We ran PBE+D3(BJ) on ordered CdS₀.₅Se₀.₅ (space group P3m1, No. 156) and found that its calculated Eg (direct) is 0.599 eV. When IrMnSi (space group Pnma, No. 62) is calculated with PBE, the cell volume per atom is 14 A^3/atom. When SnCd₃Sc₂O₈ (space group Cm, No. 8) (ε_[001] = +2%, uniaxial) is calculated with SevenNet-0+D3(BJ) (machine-learned potential), the cell volume per atom is 14 A^3/atom. We ran PBE0@PBE on wurtzite boron phosphide and found that its calculated band-gap energy is 2.2 eV. In the lab, BP (F-43m) shows a band gap of 2.0 eV (298 K).